DFT results

Formula; Symmetry; Theory; Remark; Energy of mixing from ScAg and MgAg in the Pm-3m structure [meV/atom]
tetragonal MgScAg2; P4/mmm; DFT-PBEsol; doubtful: it includes the strain energy of another functional's geometry; 45.49